## unsupported 6-cation-layer ZrO₂ (110) slab cleaved from the tetragonal P42/nmc phase, indexing cell 3.6 × 3.6 × 5.2 Å, biaxial strain: -3%, adsorbates: none
r2SCAN+rVV10 results
remark: not checked against measurements; it may have no barrier to the lower form; only metastable
surface stress along the 4.93 Å cell edge (tensile positive): 5.19 N/m
surface stress component perpendicular to the 4.93 Å axis (positive in tension): 6.43 N/m
magnitude of the surface shear stress along the 4.93 Å cell edge: 0.04 N/m